## SbOF3 (Cmc21)
HSE06+D3 results
calculated smallest valence-to-conduction band separation at the same k-point: 4.58 eV
calculated density: 4.86 g/cm^3
energy relative to competing phases: 6 meV atom⁻¹